Calculated properties

[r2SCAN+rVV10] Pca2₁ Hf₀.₅Zr₀.₅O₂ with 6.25% Ti on the cation sites, (001) film at 0% biaxial strain, one quasi-random Hf15Zr15Ti2O64 cell, uniform polarization reversal with oxygen crossing the cation planes, through Pbcm: mean displacement of the anion sublattice relative to the cation sublattice = 0.698 Å, effective charge of an anion over its travel = -2.03 e
[r2SCAN+rVV10] polar orthorhombic (Pca21) HfO2 with V on 12.5% of the cation sites and compensating vacancies on 3.12% of the cation sites, stress-free, one quasi-random Hf27V4O64 cell, uniform polarization reversal with oxygen crossing the cation planes, through Pbcm: mean displacement of the anion sublattice relative to the cation sublattice = 0.810 Å, effective charge of an anion over its travel = -2.06 e
[r2SCAN+rVV10] polar orthorhombic (Pca21) ZrO₂ with La on 12.5% of the cation sites and compensating vacancies on 3.12% of the O sites, with the dopants filling adjacent cation planes in turn, normal to the polar phase's b axis, stress-free, Zr28La4O62 cell, uniform polarization reversal with oxygen crossing the cation planes, through Pbcm (remark: includes an atom's hop to another site): mean displacement of the anion sublattice relative to the cation sublattice = 0.733 Å, effective charge of an anion over its travel = -2.02 e
[r2SCAN+rVV10] polar orthorhombic (Pca21) HfO₂ with Sm on 6.25% of the cation sites and compensating vacancies on 1.56% of the O sites, stress-free, one quasi-random Hf30Sm2O63 cell, uniform polarization reversal with the polar and spacer layers swapping roles: mean displacement of the anion sublattice relative to the cation sublattice = 0.533 Å, effective charge of an anion over its travel = -1.94 e